First-principles data

When NiWO4 (P2/c) is calculated with DFT (LDA), the highest phonon at Γ with LO-TO splitting is 826 cm⁻¹. We ran MS2 on covellite CuS (remark: the same as without the splitting, since it is a metal in MS2) and found that its highest phonon at Γ with LO-TO splitting is 458 cm⁻¹. We ran r2SCAN+D3 on Ti2AlC MAX phase (P63/mmc) (remark: the same as without the splitting, since it is a metal in r²SCAN+D3) and found that its highest phonon at Γ with LO-TO splitting is 661 cm⁻¹. We ran r2SCAN+rVV10 on CoTiO3 (R-3) (remark: with HSE06's ε∞) and found that its highest phonon at Γ with LO-TO splitting is 781 cm⁻¹. We ran PBE0 on Ruddlesden-Popper Sr₂TiO₄ (I4/mmm) and found that its highest phonon at Γ with LO-TO splitting is 730 cm⁻¹. As measured, TmTe (Fm-3m) has a zone-centre LO phonon of 146 cm⁻¹ (IR reflectivity). When NaCl-type TmTe (4f states included as valence states) is calculated with PBE+U, the highest phonon at Γ with LO-TO splitting is 135 cm⁻¹ and the LO phonon at Γ is 135 cm⁻¹. When corundum-type Mg₄Ta₂O₉ (P3̄c1) is calculated with DFT-r2SCAN, the highest phonon at Γ with LO-TO splitting is 818 cm⁻¹. When BaMnO₃ (P6₃mc) is calculated with r2SCAN+U (remark: with HSE06's ε∞), the highest phonon at Γ with LO-TO splitting is 690 cm⁻¹. When HgCr2S4 (Fd-3m) is calculated with optB88-vdW (remark: the same as without the splitting, since it is a metal in optB88-vdW), the highest phonon at Γ with LO-TO splitting is 370 cm⁻¹. When ZnMn₂O₄ (I4₁/amd) is calculated with HSE06+D3, the highest phonon at Γ with LO-TO splitting is 752 cm⁻¹. We ran BLYP on stannite Cu₂ZnSnSe₄ (remark: the same as without the splitting, since it is a metal in BLYP) and found that its highest phonon at Γ with LO-TO splitting is 198 cm⁻¹. When brucite Mg(OH)₂ is calculated with revPBE, the highest phonon at Γ with LO-TO splitting is 3795 cm⁻¹. We ran r2SCAN+rVV10 on strontium hexaferrite (SrFe₁₂O₁₉) (remark: with HSE06's ε∞) and found that its highest phonon at Γ with LO-TO splitting is 740 cm⁻¹. When RbFeMo₂O₈ (P3̄m1) is calculated with PBEsol, harmonic, on the crystal relaxed again in that, the highest phonon at Γ with LO-TO splitting is 951 cm⁻¹. When Ta₂AlC MAX phase is calculated with r2SCAN+D4 (remark: the same as without the splitting, since it is a metal in r²SCAN+D4), the highest phonon at Γ with LO-TO splitting is 670 cm⁻¹. In the lab, BaO (Fm-3m) shows a zone-centre LO phonon of 440 cm⁻¹. When rock-salt BaO (Fm-3m) is calculated with RPBE, the highest phonon at Γ with LO-TO splitting is 373 cm⁻¹ and the LO phonon at Γ is 373 cm⁻¹. When tetragonal KHF₂ is calculated with HSEsol, the highest phonon at Γ with LO-TO splitting is 1819 cm⁻¹. In the lab, CuBr (F-43m) shows a zone-centre LO phonon of 164 cm⁻¹ (from phonon structure interval of free-exciton excitation spectrum, low temperature, luminescence excitation spectrum). We ran r2SCANh on gamma-CuBr (F-43m) and found that its highest phonon at Γ with LO-TO splitting is 161 cm⁻¹ and its LO phonon at Γ is 161 cm⁻¹. Experiment gives ZnO (P63mc) a zone-centre LO phonon of 575 cm⁻¹ (wurtzite, single crystal, 298 K, A1, Raman scattering). When ZnO is calculated with r2SCANh, the highest phonon at Γ with LO-TO splitting is 588 cm⁻¹. In the lab, AlN (P63mc) shows a zone-centre LO phonon of 888 cm⁻¹ (wurtzite, A1, zero-pressure intercept of linear pressure fit, Raman scattering). When AlN is calculated with DFT-PBE, the highest phonon at Γ with LO-TO splitting is 882 cm⁻¹. Measurements on YbTe (Fm-3m) find a zone-centre LO phonon of 145 cm⁻¹ (IR). We ran SCAN on YbTe (Fm3̄m) (remark: the same as without the splitting, since it is a metal in SCAN) and found that its highest phonon at Γ with LO-TO splitting is 118 cm⁻¹. When wolframite-type MgWO₄ is calculated with RPBE, the highest phonon at Γ with LO-TO splitting is 871 cm⁻¹. We ran r2SCAN, harmonic on xenotime YPO₄ and found that its highest phonon at Γ with LO-TO splitting is 1184 cm⁻¹. We ran r2SCAN, harmonic on Nb₂AlC MAX phase (P6₃/mmc) (remark: the same as without the splitting, since it is a metal in r²SCAN) and found that its highest phonon at Γ with LO-TO splitting is 634 cm⁻¹.